Simulation summary

| Compound | Symmetry | System | Method | Result |
|---|---|---|---|---|
| tin monocarbide | P3m1, no. 156 | - | PET-OMat-S (machine-learned potential) | volume per atom 16.7 Å³ per atom |
| Ru2PtAl3 | Cmmm, no. 65 | - | PBEsol | volume per atom 13.4 Å³ per atom |
| MgNa2SiSe4 | I-42m | - | r²SCAN | electron effective mass m* 0.27 m₀ |
| Sc6TaO12 | R-3, no. 148 | - | TM | N(E) within ~0.4 eV of EF 0.585 states/eV per atom |
| MoMn2Ga | Fm-3m, no. 225 | - | MACE-MPA-0 (machine-learned potential) | volume per atom 13.2 Å³ per atom |
| YO2 | C2/m, no. 12 | - | r²SCAN | absorption edge at α = 10 μm⁻¹ 5.082 eV; 589 nm reflectivity 11.44 %; refractive index at a wavelength of 589 nm 2.022; k at 589 nm 0.000; refractive index at a wavelength of 193 nm 2.351; k at 193 nm 0.463 |
| Ge5C7 | Cm | -2.4% biaxial strain in the (001) plane | r²SCAN | cell length a 10.19 Å; cell parameter along the b axis 2.929 Å; c-axis length 9.426 Å; calculated density 5.704 g/cm³; average distance from each atom to its closest neighbor 1.761 Å; shortest C–neighbor distance in the first coordination shell 1.570 Å |
| MgZrCuRh | P-42m, no. 111 | - | r2SCAN+rVV10 | formation enthalpy -0.40 eV/atom |
| C6H5AsO3 | P2_1/m, no. 11 | at 1 gigapascals | r2SCAN0 | computed minimum direct band gap 4.039 eV |
| Sc4Mn2Fe2Si3Ge | Pm | +3% biaxial strain in the (010) plane | HSE12 | net magnetization 1.10 μ_B/atom |
| Mg2ZnHgTe4 | Pm, no. 6 | - | HSE06 | computed energy gap 1.86 eV |
| LiFeBr2I2 | C2 | +1.5% biaxial strain in the (001) plane | HSE06 | maximum first-shell bond length around iodine 2.822 Å; out-of-plane strain ε⊥ for the (001) orientation -0.946 % |
| FeCo5Mg2 | I4/mmm | - | PBEsol | volume per atom 12.1 Å³ per atom |
| C10H6S2 | P-1, no. 2 | at 2 gigapascals | r2SCAN+D3(BJ) | maximum first-shell bond length around hydrogen 1.080 Å; volume change -10.47 % |
| Y3AgO | P4/mbm, no. 127 | - | PBEsol | compression modulus 89 GPa |
| In5AgCu | I4mm, no. 107 | - | MACE-MPA-0 (machine-learned potential) | volume per atom 22.9 Å³ per atom |